DFT results

When Pt incorporated on the Pd sublattice (Pt_Pd) (next to 8 Pd and 4 W) in Pd7 W1 in #139 (1 in every 28 substituted) is calculated with HSE06, the density of states within about 0.4 eV of the Fermi level is 0.552 states/eV per atom.

We ran r2SCAN on Al5 Co1 Mn4(110) surface in #123 (5.8-Å-thick slab) and found that its work function is 4.66 eV.